Computed values

According to r²SCAN+D3(BJ), Zr substituting for Hf in HfNbSnS6 (space group P3m1) (1 in 4) has a density of states within about 0.4 eV of the Fermi level of 0.243 states/eV per atom.
When TiN (Fm-3m) is measured, the formation enthalpy is -337.9 kJ/mol (B1, 298.15 K). According to DFT-PBE, δ-TiN has a formation energy of -1.74 eV per atom.
At the DFT-PBE level, FeCoPtPdNi₈ (space group Pm, #6) shows a mean distance from Fe to its 12 nearest neighbours of 2.550 Å and a mean distance from Co to its 12 nearest neighbours of 2.514 Å.
According to DFT-r2SCAN, an Al-for-Si substitution (next to 3 Si and 1 Sn) in Si₃Ge₂Sn (space group P3m1, #156) (1/12 substitution) has a density of states within about 0.4 eV of the Fermi level of 0.099 states/eV per atom.
According to HSE06@PBE, a (10-10)-oriented surface of CsRbCl₂ (space group P-3m1, #164) (d_slab = 12.0 Å) has a calculated band gap of 5.80 eV.
According to PBE+SOC, LaAuSn (space group P6₃mc, #186) (ε_biaxial = +1.2%, strain plane (0001)) has a density of states within about 0.4 eV of the Fermi level of 0.217 states/eV per atom.
According to PET-OMat-S+D3(BJ) (machine-learned potential), a 2D sheet of WMoSe₄ (space group Pmma, #51) (1 monolayer) has a cleavage energy of 0.55 J/m².
According to DFT-PBE, a (0 1 0)-oriented surface of WMoC (space group P2₁2₁2, #18) (d_slab = 5.2 Å) has a density of states within about 0.2 eV of the Fermi level of 0.663 states/eV per atom.
At the HSE06@PBE level, the (110) surface of Ba3ZnP2S (space group P4/mmm) (6.6 Å film) shows an ionization potential of 3.80 eV.
According to RPBE, Cd substituting for Al (site 5 of 5) in RuCu4Al10 (space group R-3m) (10% Cd) has a density of states within about 0.4 eV of the Fermi level of 0.344 states/eV per atom.
According to optB88-vdW, a (0 0 1)-oriented surface of orthorhombic NiGe (d_slab = 8.6 Å) (remark: doubtful: it includes the strain energy of another functional's geometry) has a surface energy of 1.51 J/m².
At the PET-MAD-S 1.6 (machine-learned potential) level, a Ge-for-As substitution in TaNbAsP (space group Imm2, #44) (1/9 substitution) shows a substitution energy of 0.73 eV.
According to PBE0, a 2D sheet of tolbachite (CuCl₂) (2-layer slab) has an ionization potential of 8.37 eV.
According to PBE+U, a P-for-O substitution in tausonite (SrTiO₃) (1/24 substitution) has a net spin moment of the cell of 1 μB and a largest spin moment on one atom of 0.484 μB.
According to PBE+D3(BJ), a (0001)-oriented surface of beta-Si₃N₄ (space group P6₃/m, #176) (d_slab = 5.8 Å) has an ionization potential of 6.30 eV.
According to DFT-r2SCAN, a neutral Hf-site vacancy (site 2 of 2) in Hf₂GeSiO₈ (space group I-4m2, #119) (48-atom supercell) has a net spin moment of the cell of 4 μB and a largest spin moment on one atom of 0.363 μB.